Calculated properties

* Ca3GdTe4 (Pmmm), (010) surface: r²SCAN surface energy γ 0.38 J/m²
* (100)-oriented AgBiOTe surface (P4/nmm, tetragonal): r²SCAN surface energy γ 0.36 J/m²
* (312)-oriented TiVFe6 surface (P4/mmm, tetragonal): r²SCAN surface energy γ 2.63 J/m²
* (10-11)-oriented HfRuGe surface (P-62m, hexagonal): r²SCAN surface energy γ 2.16 J/m²
* (10-17)-oriented calcite-type ZnCO3 surface: r2SCAN+rVV10 surface energy γ 0.82 J/m²
* La5Ni2Cu5 (C2/m), (310) surface, no spin: r²SCAN surface energy γ 0.93 J/m²
* (100)-oriented Mn2Fe5Al surface (I4/mmm, tetragonal): r²SCAN surface energy γ 2.14 J/m²
* (100)-oriented Sr5Sn2P6 surface (Pbam, orthorhombic): r2SCAN+rVV10 surface energy γ 0.68 J/m²
* (20-1)-oriented Cu2In2Se3S surface (C2, monoclinic): r²SCAN surface energy γ 0.45 J/m²
* Sc2Al3 (Fdd2), (100) surface: r²SCAN surface energy γ 1.41 J/m²
* (20-21)-oriented Ru2B3 surface (P6_3/mmc, hexagonal): r²SCAN surface energy γ 2.82 J/m²
* YScS2 (R-3m), (10-14) surface: r²SCAN surface energy γ 0.62 J/m²
* (111)-oriented CaGdAl4 surface (F-43m, cubic): r²SCAN surface energy γ 1.08 J/m²
* (10-11)-oriented ScTe surface (P6_3/mmc, hexagonal): r2SCAN+rVV10 surface energy γ 0.83 J/m²
* (102)-oriented AgBSe2 surface (I-42d, tetragonal): r²SCAN surface energy γ 0.27 J/m²
* (103)-oriented BeCdGe2As4 surface (I-4, tetragonal): r2SCAN+rVV10 (remark: may be polar) surface energy γ 0.85 J/m²